1. dicadmium stannate(010) (space group Pbam), 10.0 Å film: PBE+D3(BJ) (remark: doubtful: it includes the strain energy of another functional's geometry) surface energy 1.15 J/m²